Calculated properties

r²SCAN run on rhombohedral aluminium carbide, shear strain of +5.4% between the [0001] and [11-20] directions finished: average nearest-neighbor distance = 1.957 Å, minimum first-shell distance around Al = 1.916 Å, longest center-to-vertex distance in the Al coordination polyhedron = 2.158 Å
PBEsol run on orthorhombic Ca2GeMg2Si (space group Pmc21, no. 26), at the lattice parameters of Sr2Mg2SiGe finished: average nearest-neighbor distance = 2.925 Å, Ca-site bond length averaged over the 16 nearest neighbours = 3.564 Å
r²SCAN run on monoclinic AlLaSe2 (space group P21, no. 4), at the lattice parameters of LaGaSe2 finished: average nearest-neighbor distance = 2.650 Å, Al-site bond length averaged over the 7 nearest neighbours = 3.020 Å
HSE06 run on rhombohedral F6NiSn (space group R-3, no. 148), -3% [0001] uniaxial strain, lateral dimensions fixed finished: average nearest-neighbor distance = 1.970 Å, minimum first-shell distance around Sn = 1.966 Å, longest center-to-vertex distance in the Sn coordination polyhedron = 1.966 Å
r²SCAN run on cubic GaRh (space group Pm-3m, no. 221), at the lattice parameters of CoGa finished: average nearest-neighbor distance = 2.463 Å, Rh-site bond length averaged over the 8 nearest neighbours = 2.463 Å
r²SCAN run on rhombohedral GaN (gallium(III) nitride) (space group R3m, no. 160), +1.6% biaxial strain parallel to (0001), zero out-of-plane strain finished: average nearest-neighbor distance = 1.961 Å, minimum first-shell distance around Ga = 1.960 Å, longest center-to-vertex distance in the Ga coordination polyhedron = 1.972 Å
PBEsol run on orthorhombic CoLuZn (space group Imma, no. 74), at the lattice parameters of ScCoZn finished: average nearest-neighbor distance = 2.556 Å, Lu-site bond length averaged over the 16 nearest neighbours = 2.936 Å
PBEsol run on cubic AlBa2O6V (space group Fm-3m, no. 225), at the lattice parameters of Sr2AlVO6 finished: average nearest-neighbor distance = 2.040 Å, Ba-site bond length averaged over the 12 nearest neighbours = 2.679 Å